First-principles data

DFT (LDA) predicts that BaCaBi2O4I2 (Amm2) (+3% biaxial strain in the (001) plane) has a theoretical band gap of 2.56 eV.

hybrid DFT (HSE06) predicts that NaGeSb (P63mc, No. 186) ((0001)-plane biaxial strain: +2%, cell clamped out of plane) has a theoretical band gap of 0.32 eV.

hybrid DFT (HSE06) gives BiScO3 (Cc, No. 9) (-3% (001) biaxial strain) a theoretical band gap of 3.91 eV.

mTASK gives BGa3Al4N8 (P3m1) a theoretical band gap of 4.18 eV.

hybrid DFT (HSE06) predicts that MgCd2S3 (P-3m1) (+3% biaxial strain in the (0001) plane) has a theoretical band gap of 1.81 eV.

MS1 predicts that Hg3Te2I2 (I213, No. 199) has a theoretical band gap of 1.78 eV. Experimentally, Hg3Te2I2 (C2/c) has a band gap of 1.93 eV.

hybrid DFT (HSE06) predicts that Cd2GeSiAs4 (I-4, No. 82) (external pressure of 3 GPa) has a theoretical band gap of 1.21 eV.

DFT (r2SCAN) gives Ga4CN2O (I-42m, No. 121) a theoretical band gap of 1.94 eV.